First-principles data

| compound | case | theory | remark | base-10 logarithm of the per-bond Eyring rate in s⁻¹ at 80 °C and an etchant concentration of 1 mol L⁻¹ |
|---|---|---|---|---|
| HO2⁻-mediated Si–H bond oxidation of the Si model cluster Si(SiH3)(OH)2–H in water | 3 further explicit waters, etchant at 1 mol/L, multistep oxidation | LC-ωPBE-D3(BJ)/SMD//B3LYP-D4 | this method missed its lab check; the change with temperature is unreliable | 0.0 |